Computed values

[AM05] BaPd2Zn in Pmmn (remark: doubtful: it includes the strain energy of another functional's geometry): formation energy from the elements = -0.50 eV/atom